First-principles data

Within DFT (LDA), full-Heusler MnNi2Ge (P = 7.5 GPa) is found to have a density of states within about 0.2 eV of the Fermi level of 0.667 states/eV per atom, a mean Fermi velocity of 3.850 10⁵ m/s, a spin polarisation near the Fermi level of -26.03 % and a largest spin moment on one atom of 3.006 μB.
CsCl-type CoFe ((001) biaxial strain, ε = -1%) was studied in DFT-PBE, where its density of states within about 0.2 eV of the Fermi level equals 0.733 states/eV per atom, its mean Fermi velocity equals 3.841 10⁵ m/s, its spin polarisation near the Fermi level equals -57.96 % and its largest spin moment on one atom equals 2.719 μB. When unstrained Fe0.5Co0.5 (B2, Pm-3m) is measured, the ordered moment is 3 μB (for Fe, ordered alloy, approximate value, polarised neutron diffraction).